{"compound": "TaPt2", "space_group": "Pnma", "method": "hybrid DFT (HSE06)", "calculated energy band gap [eV]": 0.0}
{"compound": "(100) SrPtCuAs2 surface", "space_group": "P4/nmm", "system": "8.7 Å film", "method": "hybrid DFT (HSE06)", "calculated energy band gap [eV]": 0.0}